Simulation summary

rev-vdW-DF2 gives substitutional Al at the Mo site 1.1 Å below the Si-terminated (112) surface of tetragonal MoSi2 (remark: this method missed its lab check on pure metals) a substitution energy (Al taken from solid Al, Mo returned to solid Mo) of 2.47 eV and a segregation energy (from the like site 5.0 Å deep, negative if this site is favored) of -0.33 eV.